Calculated properties

| formula | space group | system | method | remark | result |
|---|---|---|---|---|---|
| an O vacancy near the interface of nitrided SiO2 on the polar faces of 4H-SiC | - | 2.3 Å into the amorphous SiO2 from interface 1, the Si face, (0001), of 4H-SiC against nitrided SiO2, total charge 0, reaction: among the atoms of Si-Si + HF, a step that breaks Si-Si and F-H and forms Si-H, Si-H and Si-F | DFT-r2SCAN | one path at one site in one model; a more direct path may be much lower; only H's modes are counted, with one too many at the saddle; not checked against measurements | forward-barrier shift from zero-point motion with hydrogen -0.063 eV; ΔE_ZPE‡ (forward, D) -0.045 eV; change in reverse barrier height due to zero-point energy, H case -0.039 eV; zero-point correction to the reverse barrier with deuterium -0.027 eV; zero-point energy of the products minus that of the reactants, with hydrogen -0.024 eV; zero-point vibrational energy (ZPVE) correction to the energy of reaction, deuterium case -0.017 eV |
| Si₂Ti | Cmcm | Ga substitutional on Ti | DFT-r2SCAN | - | Bader charge on Ga 0.39 e; magnetic moment on the Ga atom 0 μ_B; relaxation volume 6.7 Å3; minimum Ga-Si distance 2.57 Å; minimum Ga-Ti distance 3.25 Å |
| Ni-terminated δ-Ni₂Si(100) with Rh substituted for one Si atom 0.6 Å below the surface | - | axis convention b < a < c | rev-vdW-DF2 | - | height of the rhodium atom over the uppermost atoms of the pristine surface -1.21 Å; Rh displacement from the ideal lattice site 0.61 Å; Rh–Ni NN distance 2.40 Å; Rh–Si NN distance 2.55 Å; Bader charge on Rh -0.34 e; largest atomic displacement in the host lattice 0.37 Å |
| NTi | Fm3̄m | cleavage fracture on a (100) plane decorated with Ru_Ti substitutional defects, Ru at 2.79 atoms per nm² = 1 per 4 primitive cells of the plane, no net charge, fracture between atomic planes spaced 2.12 Å, Ti+N-terminated on both sides | DFT-r2SCAN | - | traction at a rigid opening displacement of 2.2 Å 2.50 GPa |
| amorphous HfAl2O5 | - | reaction Hf-O + NH3 → Hf-NH2 + H-O of one molecule with one Hf-O bond, at one 2 Å bond picked as typical, with the attacked Hf bonded to 7 O, and the leaving O to 1 Al and 2 Hf at angles of 103° and 121° to the bond | transition-state theory on r²SCAN+rVV10 | not checked against measurements; a learned potential made the glass; other bonds change too; the search is unsure in glasses with a metal; the attacked bond doesn't fully break; no tunnelling or back reaction | log10 of the reaction rate constant k in s⁻¹ at 400 °C, starting from the molecular precursor state beside the bond 0.8; base-10 logarithm of the per-bond reaction rate in s⁻¹ under equilibrium with the gas phase (p = 1 bar, T = 400 °C) -13.9; log10 of the reaction rate constant k in s⁻¹ at 900 °C, starting from the molecular precursor state beside the bond 6.0; base-10 logarithm of the per-bond reaction rate in s⁻¹ under equilibrium with the gas phase (p = 1 bar, T = 900 °C) -6.1 |
| monoclinic HfO₂ | - | As substitutional on Hf, defect charge of +1 | DFT-HSE06 | - | As–O distance (4th nearest O atom) 1.86 Å; spring constant along the line from arsenic to the 4th closest oxygen atom 6.0 eV/Å²; As–O distance (5th nearest O atom) 1.90 Å; spring constant along the line from arsenic to the 5th closest oxygen atom 4.1 eV/Å²; As–O distance (6th nearest O atom) 2.07 Å; spring constant along the line from arsenic to the 6th closest oxygen atom -4.4 eV/Å² |
| alpha-quartz O₂Si | - | vacancy on the Si sublattice complexed with a H interstitial defect, total magnetic moment 2 μB for q = +1 and 1 μB for q = 0 | DFT-r2SCAN | - | mass-weighted structural difference ΔQ = (Σ m_i ΔR_i²)^½ between charge states +1 and 0 8.06 amu^½ Å; largest atomic displacement between the +1 and 0 charge states 1.15 Å |
| Cu | Fm3̄m | randomly distributed Ni_Cu substitutional defects, concentration of 5.8 per 100 host sites, no thermal vibrations, isotropic average | LDA + Kubo-Greenwood on PBEsol geometries | - | ρ_res 4.1 micro-ohm cm; ρ_res/c (c = defect concentration) 0.71 μΩ cm per % of sites |
| a 6-atom Fe cluster on bare GaN(10-10) | - | lowest form found, unreacted with the surface | DFT-PBEsol | the same calculation in r2SCAN+rVV10 missed its lab check; the intact adatom is only metastable; a larger cell may hold a lower, longer shape; the flat form isn't level | energy gain per atom on clustering of isolated adatoms (positive if clustering is favourable) 1.31 eV; E_detach (one atom to an isolated adatom) 1.41 eV |
| β-Si3N4 | P63/m | C on Si's site next to Ge on Si's site, in its lowest form at each charge | DD-r²SCAN | not checked against measurements | relaxation volume ΔV_rel of the -1 charge state, Fermi energy at the valence band edge 0.0 Å3; relaxation volume ΔV_rel of the -1 charge state, Fermi energy at the conduction band edge -2.2 Å3 |
| an O vacancy in amorphous Ga-Zn oxide (Ga:Zn = 1:2) | - | Fermi level at the conduction band minimum, against ½O2 | HSE06 (relaxed in HSE06) | a learned potential made the glass; not checked against measurements | SD of E_form over sites (charge state +2) 0.61 eV |
| MgZnO2 | Pmc21 | Cd on Zn's site, an ordered alloy | DD-RSH-CAM | not converged with the cell's size; the host's gap may be too wide | transition level ε(+/0) measured from the VBM 1.14 eV; transition level ε(+/0) measured down from the CBM 4.59 eV |
| zinc-blende Si₀.₅Ge₀.₅ | - | Pd substitutional on Si, an ordered alloy, charge -1, spin 1/2, about C1 symmetry, nucleus: Si with 4 Ge at 2.40 to 2.41 Å, 3.99 Å from the atom with the most spin, mean of 2 alike | PBEsol on HSE06 geometries | not the lowest state that a search found; the ground state is unsure; sensitive to the k-mesh; rough, as it's sensitive to the k-mesh; the isotropic part lacks core polarization | ²⁹Si Fermi contact term -9.28 MHz; anisotropic part b of the silicon-29 hyperfine interaction (where A∥ = a + 2b) -1.48 MHz |
| clean Si(001)-2×1, strained by −3.0% in its plane | - | neutral Ga atom on Si's site, 2.22 nm² cell | r²SCAN+rVV10 | - | mean bond length ⟨d(Ga–host)⟩ for Ga at a site in the 6th atomic layer 2.35 Å; average Ga bond length to host neighbours, layer 9 2.35 Å |
| F out-diffusion at Si-terminated ZrSi₂(021) | - | axes c < a < b, the most weakly bound atom of an adsorbed layer of 9.8 F atoms/nm² (6 per cell), with the others left on the surface, from its most stable site up to 2.58 Å deep to that on the surface | r²SCAN+rVV10 on rescaled rev-vdW-DF2 geometries | not checked against measurements; metastable, as a structure with a displaced host atom lies lower; a whole plane shifted sideways, so it may depend on the slab's size; a lower minimum on the inner side makes the barrier from there higher; the saddle leads to a state with another adatom moved | effective barrier for the overall process, ZPE not included 1.47 eV |
| amorphous In-Ga-Zn oxide (In:Ga:Zn = 3:2:1) | - | O atom (bonded to 1 In, 1 Ga and 2 Zn; 3.88 Å from the defect) at interstitial H (charge -1; as H on metal; nearest metals In at 1.9 Å, In at 2.2 Å, In at 2.7 Å, In at 2.8 Å and Ga at 2.9 Å) | LAK on r²SCAN geometries | such values missed their lab check; a learned potential made the glass; usually not the lowest form at this charge | C_Q(¹⁷O) 2.49 MHz |
| NZr | Fm3̄m | Bi diffusion by exchange with a vacancy, on the N sublattice, in a pair with one N vacancy | PBEsol on r²SCAN geometries | not checked against measurements; activation energies built on it missed their lab check | migration energy for three-dimensional diffusion 3.09 eV; maximum saddle-point energy of the dopant-moving jumps, with the lowest dopant–vacancy pair as zero 2.51 eV |
| free-standing α-Ga₂O₃(101̄0) slab (corundum, R3̄c) with 10 cation layers | - | Miller indices referred to a 5.0 × 5.0 × 13.4 Å cell, 7 H₂O adsorbed per 67 Å² surface cell on each side | r²SCAN+rVV10 | not checked against measurements; some molecules are loosely bound and turn easily; sensitive to the arrangement of H | cation sublattice layer spacing L1–L2 (L1 at the face with the higher vacuum level E_vac) 1.478 Å; cation sublattice layer spacing L2–L3 (L1 at the face with the higher vacuum level E_vac) 1.425 Å; cation sublattice layer spacing L3–L4 (L1 at the face with the higher vacuum level E_vac) 1.448 Å; cation sublattice layer spacing L4–L5 (L1 at the face with the higher vacuum level E_vac) 1.432 Å; cation sublattice layer spacing L5–L6 (L1 at the face with the higher vacuum level E_vac) 1.445 Å; cation sublattice layer spacing L6–L7 (L1 at the face with the higher vacuum level E_vac) 1.431 Å |
| YAl3N4 | Cm | Er on Y's site, an ordered alloy | r²SCAN with HSE06 band edges + a polaron self-interaction correction | the host's gap may be too narrow; 4f levels left out | transition level ε(+/0) measured from the VBM 0.49 eV; transition level ε(+/0) measured down from the CBM 3.22 eV |
| substitutional B on the Ge site with added H near the GeO₂/Ge(001) interface | - | in the germanium, 3.6 Å away from interface 1 | DFT-HSE06 | one site in one model | spin-only total magnetic moment of the supercell, charge state -2 0.00 μ_B |
| surface reaction HCHO(ads) → HCO(ads) + H(ads) on Cp-covered Rh(111) (1.9 Cp nm⁻²) | - | 1.57 nm² surface supercell | r²SCAN+rVV10//rev-vdW-DF2 | the same calculation in rev-vdW-DF2 missed its lab check on clean surfaces' barriers; any barrier to entering the layer is left out; the slab's lower magnetic state isn't used | transition-state energy referenced to the vapor-phase reactant -1.33 eV |
| Ru | P6₃/mmc | Mo_Ru-O_i pair, supercell with 96 lattice sites | RPBE on rescaled r²SCAN geometries | not checked against measurements; only an order of magnitude, with no vibrational entropy | base-10 logarithm of the mass-action constant for pair formation at 100 °C (dilute solution, concentrations per host atom) 6.8; base-10 logarithm of the mass-action constant for pair formation at 400 °C (dilute solution, concentrations per host atom) 4.0 |
| amorphous In-Zn-O with In:Zn = 1:1 | - | O atom (bonded to 2 In and 2 Zn; to 1 In and 2 Zn without the defect; 3.86 Å from the defect) at an O vacancy holding two H (charge +2; as one H on metal and a hydroxyl; the missing O was bonded to 3 In; nearest metals In at 1.9 Å, In at 2.3 Å, In at 2.7 Å, Zn at 3.3 Å and Zn at 3.4 Å) | DFT-r2SCAN | not checked against measurements; a learned potential made the glass; includes a lasting rearrangement of the glass; without the cell's charged background, about 0.2 eV higher per unit of positive charge; with the core hole its sign may differ | initial-state ΔBE(O 1s) vs. the O mean in the defect-free film 0.19 eV; O 1s binding energy shift in the initial-state approximation, relative to the same atom without the defect 0.99 eV |
| clean Ir(111) | - | ordered monolayer of the sulfonic acid C6H6O3S (R-SO3H → RSO3* + ½ H2, R = phenyl), areal density 5.24 nm⁻², 2-molecule supercell | BEEF-vdW on rev-vdW-DF2 geometries | not checked against measurements | bare-surface work function Φ_0 5.71 eV |
| Ni(CH₂CHCH₂) adspecies on the Al termination of Ni₂Al₃(101̄1) | - | - | RPBE//rev-vdW-DF2 | the same calculation in rev-vdW-DF2 missed its lab check | formation energy relative to Ni(s), CH₄(g) and H₂(g) 2.15 eV |
| bixbyite In₂O₃ | Ia3̄ | Mo substitutional on In, C2 In site, +2 charge, spin-polarized with 1 unpaired electron(s) | DFT-PBEsol | the force constants are rough; sensitive to a small gap between the defect's levels | on-site IFC of Mo (softest axis) 27.1 eV/Å²; intermediate principal on-site spring constant k_mid of molybdenum 30.3 eV/Å²; on-site spring constant k_max of molybdenum in the direction of greatest stiffness 33.3 eV/Å² |
| thermal atomic layer deposition of NiSi on the Ni/Si-terminated NiSi(010) surface (axes b < a < c) using Ni(CH₂CHCH₂)₂, followed by SiH₄ and then H₂ | - | doses: 10 Pa for 2 s then 100 Pa for 10 s then 100 Pa for 10 s, with 5 s purges | a mean-field microkinetic model on r²SCAN+rVV10//rev-vdW-DF2 (worse than guessing on published processes) | this model missed its lab check; growth from the precursor alone may be false; the precursor already loosens a ligand as it lands; the model has no sink for the precursor's carbon, so any that stays limits growth; saturation is unsure, as dense layers rebuild the surface; self-limited growth, off the film's composition, with solid SiC favoured | net Ni GPC at 100 °C 4.0 atoms/nm²; net Si GPC at 100 °C 8.0 atoms/nm² |
| alpha-quartz GeO₂ | P3₁21 | Mg substitutional on Ge, minimum-energy configuration at every charge state | DFT-HSE06 | a doubtful state; not checked against measurements | defect relaxation volume for q = 0 -6.7 Å3; formation energy sensitivity to equibiaxial tensile strain in the (001) plane for the defect with charge 0, ∂E_form/∂ε 71 meV/%; dE_f/dε for uniaxial stress ∥ [100] (ε > 0 in tension, q = 0, min. over orientations) -54 meV/%; strain derivative of the defect formation energy for uniaxial stress along [100] (tensile strain positive), charge state 0, maximum over defect orientations 126 meV/% |
| Ag(111) + 1.2 Br/nm² (adsorbed on the bare surface) | - | surface unit cell of 0.86 nm² | r²SCAN+rVV10 | - | initial-state mean Bader charge of the surface silver atoms that go on to bond 1 added Br -0.02 e; mean Bader charge of surface Ag bonded to 1 added Br, after modification 0.10 e; average backbond length to Ag before the modification for surface Ag bound to 1 of the added Br (intact backbonds only) 2.881 Å; mean d(Ag–Ag) of intact back bonds, post-modification, surface Ag with 1 added Br 2.902 Å |
| HfZrO4 | Pc | Au on Hf's site, polar orthorhombic phase, Hf and Zr in alternate (001) planes, charge -2, spin 1/2, about C1 symmetry, nucleus: O with 1 Hf at 2.01 Å, 1 Zr at 2.10 Å and 1 Au at 2.16 Å, 2.16 Å from the atom with the most spin | DFT-HSE06 | - | isotropic hyperfine parameter a for ¹⁷O -71.2 MHz; ¹⁷O dipolar hyperfine coupling T (A∥ = a_iso + 2T) -18.7 MHz; ¹⁷O nuclear quadrupole coupling e²Qq/h -4.12 MHz; asymmetry parameter η 0.66; spin-up minus spin-down electron count in the atom's Voronoi cell 0.115 electrons; l = 0 projected spin population in the atom's PAW sphere 0.009 electrons |
| Al₃Sc | Pm3̄m | L1₂, (110) plane, [11̄0] shear direction, other stresses zero | DFT-r2SCAN | - | Cauchy shear stress at 19.2% shear strain 10.4 GPa; Cauchy shear stress at 21% shear strain 10.1 GPa |
| clean (101̄0) face of InN | - | reaction N2H4(g) → NH2* + NH2* (dissociative adsorption; NH2 goes to the N atom and NH2 to the In atom) at two top atoms that face each other across a trough (bare In and bare N), surface cell area 1.61 nm² | r²SCAN+rVV10 | this method missed its lab check on barriers; a barrierless path may exist | activation energy from the adsorbed state 2.00 eV; ΔE_TS with reactants at infinite separation as reference 0.08 eV; activation energy for the back reaction 2.08 eV |